Calculated properties

Within rev-vdW-DF2//r²SCAN+rVV10, the reaction [C2H5O]* + Ru(PhEt)(Et-chd) → [C2H5O]Ru(PhEt)* + Et-chd (Ru(PhEt)(Et-chd) = (1-ethyl-1,4-cyclohexadiene)(ethylbenzene)ruthenium) at a full inhibitor layer of ethanol (bound by EtOH → C2H5O* + ½ H2; 6.7 per nm²) on pristine TiN(100) (1.78 nm² supercell) (remark: not checked against measurements; from a constrained structure, not a true saddle) is found to have an apparent barrier (transition state vs. separated reactants) of 5.61 eV.
Within PBEsol (partly with r²SCAN force constants) + T-matrix and Boltzmann transport, a N substitutional on O in α-Al$_{2}$O$_{3}$ (q = -1, defect density 1×10²⁰ cm⁻³, without phonon-carrier scattering) (remark: the same calculation in r2SCAN missed its lab check on dopants that give free carriers; the defect's scattering is probably a little low) is found to have a lattice thermal conductivity perpendicular to the c axis at room temperature of 34.9 W m⁻¹ K⁻¹ and a c-axis lattice thermal conductivity κ$_{L}$ at room temperature of 35.7 W m⁻¹ K⁻¹.
Within transition-state theory on HSE06-D3(BJ)//r²SCAN+rVV10, the reaction O-H* + Hf(MeCp)2Me(OMe) → O-Hf(MeCp)2(OMe)* + CH4 (Hf(MeCp)2Me(OMe) = methoxo(methyl)bis(methylcyclopentadienyl)hafnium) at a full inhibitor layer of acetylacetone (enol) (bound by Hacac + OH* → C5H7O2* + H2O; 3.3 per nm²), less one molecule per cell, on a-HfO$_{2}$ with an OH site density of 6.7 sites/nm² (lateral cell area 1.19 nm², under 10 Pa of gas) (remark: not checked against measurements; an unconfirmed saddle; one patch of a glass that a learned potential made; with estimated vibrations) is found to have an activation energy of the reaction from the adsorbed state, from the local Arrhenius slope at 250 °C of 1.96 eV, a log10 of the rate constant from the adsorbed state in s⁻¹ at 250 °C of -8.8, a base-10 logarithm of the reverse rate coefficient in s⁻¹ at 250 °C of -7.5 and a log10 of the reactive sticking probability at 250 °C of -19.7.
Within HSE06-D3(BJ)//r²SCAN+rVV10, the reaction Ta(NMe2)5 → Ta(NMe2)4* + NMe2* (dissociative adsorption) on bare amorphous InGaZnO4 (1.16 nm² surface cell) (remark: not checked against measurements; one patch of a glass that a learned potential made) is found to have an E$_{ads}$ before reaction (negative = bound) of -2.94 eV.
Within r²SCAN, substitutional Al on the Sc sublattice at the Σ3 (112)/[1$\bar{1}$0] STGB in L1_2 Al$_{3}$Sc (substituting on the most compressed Sc site, one antisite atom per 1.64 nm²) (remark: not checked against measurements) is found to have a bulk-to-segregation-site energy difference for the solute, substitutional in bulk Al$_{3}$Sc as reference (negative = exothermic segregation) of -0.63 eV.
polar orthorhombic (Pca21) HfO2 with Al on 12.5% of the cation sites and compensating vacancies on 3.12% of the O sites, with the dopants filling adjacent cation planes in turn, normal to the polar phase's c axis (stress-free, Hf28Al4O62 cell) was studied in HSE06 (remark: not checked against measurements), where its mean electronic dielectric constant equals 4.21.
Interstitial H adjacent to an Al substitutional on Zr in ordered Hf$_{0.5}$Zr$_{0.5}$O$_{2}$ (Pc) (ferroelectric orthorhombic phase with alternating (001) planes of Hf and Zr, q = -2) was studied in r²SCAN (remark: such values missed their lab check), where its initial-state O 1s core-level shift ΔE$_{B}$ with respect to the perfect crystal for the atom at 1.4 Å from the defect centre equals -0.47 eV, its initial-state O 1s core-level shift ΔE$_{B}$ with respect to the perfect crystal for the atom at 1.7 Å from the defect centre equals -0.29 eV, its initial-state O 1s core-level shift ΔE$_{B}$ with respect to the perfect crystal for the atom at 2.3 Å from the defect centre equals -0.77 eV, its initial-state O 1s core-level shift ΔE$_{B}$ with respect to the perfect crystal for the atom at 2.4 Å from the defect centre equals -0.10 eV, its initial-state O 1s core-level shift ΔE$_{B}$ with respect to the perfect crystal for the atom at 2.6 Å from the defect centre equals -0.37 eV and its O 1s binding energy shift from the defect-free crystal in the initial-state approximation, for one atom 3.1 Å from the defect centre (lower value of 2 site types at this distance) equals -0.61 eV.
Within transition-state theory on r²SCAN+rVV10, the reaction HexSH → C6H13* + S* + H* (in which further bonds part too; HexSH = hexanethiol) on Mo(110) (clean surface) (lateral cell area 1.12 nm², under 10 Pa of gas) (remark: this method missed its lab check on sticking probabilities; crowded by its periodic images; with estimated vibrations) is found to have a log10 A (s⁻¹), reaction from the adsorbed state, 250 °C of 12.6 and a log10 of the rate constant from the adsorbed state in s⁻¹ at 250 °C of 5.4.
(benzene)(1,3-cyclohexadiene)ruthenium adsorbed on amorphous SiO2 with 4.1 F per nm² (coverage 0.69 × 10¹⁴ cm⁻², molecular state) was studied in ωB97M-V//r²SCAN+rVV10 (remark: not checked against measurements; one small patch, and a learned potential made the glass; the surface is metastable, as it has a lower form), where its E$_{ads}$ (negative for stable adsorption) equals -0.76 eV.
An In atom (with a share of the trapped electrons; neighbours O at 2.10, 2.23, 2.31 and 2.47 Å; nearest metal Zn at 2.65 Å; 2.6 Å from the defect) at interstitial H (charge -1; as a hydroxyl; nearest metals Zn at 2.5 Å, In at 2.6 Å, In at 2.6 Å, Ga at 2.7 Å and Zn at 2.9 Å) in amorphous multicomponent oxide with In, Ga and Zn cations in a mole ratio of 5:1:6 was studied in r²SCAN (remark: not checked against measurements; a learned potential made the glass; it may ionize in a larger cell; metals trap two of the electrons, and in HSE06 such forms are almost never as stable as charge +1; without the cell's charged background, about 0.2 eV higher per unit of positive charge; with the core hole its sign may differ), where its In 1s binding energy shift without final-state effects, relative to the In average in the defect-free film equals 0.05 eV and its initial-state indium 1s core-electron binding energy minus that of the same atom without the defect equals -0.04 eV.
A Zr atom (bonded to 4 N, and to O of the surface) of intact adsorbed Zr(NEtMe)4 on pristine MgO(100) (adsorbed at an areal density of 0.71/nm²) was studied in PBEsol ΔSCF on r²SCAN+rVV10 geometries (remark: not checked against measurements; less sure for a transition metal in a compound), where its core-level Zr 3d5/2 binding-energy shift (relative to Zr bonded to 4 N in gaseous Zr(NEtMe)4) equals -0.01 eV.
Within HSE06, vacancy-compensated Be-doped wurtzite AlN (Be on 12.5% of cation sites, vacancies on 4.17% of N sites) (stress-free, Al$_{42}$Be$_{6}$N$_{46}$ SQS supercell, one configuration, monodomain) (remark: not checked against measurements) is found to have an e$_{33}$ of 1.44 C/m², an e$_{31}$ of -0.56 C/m², an e$_{15}$ of -0.28 C/m² and an effective e$_{31}$ of a clamped film of -1.00 C/m².
a vacuum-separated ZrO$_{2}$ (100) slab containing 6 cation layers and constructed from the monoclinic structure (space group P21/c) (NH groups replacing surface oxygen one for one, 1 per 28 Å² on each face) was studied in HSE06 on r²SCAN+rVV10 geometries (remark: this method missed its lab check; sensitive to the arrangement of H; the k-mesh can miss a band edge), where its bulk-referenced ionization potential (average of the two surfaces) equals 7.01 eV.
Interstitial B in CuAu-ordered Ga$_{0.5}$Al$_{0.5}$As (P$\bar{4}$m2) (ordered alloy, at the chemical-potential limit that minimizes the defect formation energy, μ_B = -0.09 eV referenced to the element) was studied in r²SCAN with HSE06 band edges (remark: a lower state may be missing; not checked against measurements), where its defect formation energy E^f for a mid-gap Fermi level equals 4.15 eV.
Within HSE06, interstitial Pt in B-Ta$_{2}$O$_{5}$ (remark: not converged with the cell's size; a lower state may be missing; spin-orbit coupling matters here, and is left out; less sure for a partly filled d or f shell; a charge may not be stable; an unsure finite-size correction; the carriers may be the host's own; the host's gap is unsure; this method missed its lab check) is found to have an E(+5/+6) - E$_{VBM}$ of 0.16 eV and an E$_{CBM}$ - E(+5/+6) of 4.60 eV.
Within a collision-limit estimate on CCSD(T)//PBE0-D3(BJ) with Lindemann falloff, the gas-phase reaction CH3CHNC(CH3)NC(CH2)CH3 → CH3CHNCNC(CH2)CH3 + CH3 (remark: not checked against measurements) is found to have a log10(k$_{max}$ / s⁻¹) at 300 °C in 100 Pa N$_{2}$, with k$_{max}$ an upper bound on the rate constant of -12.1.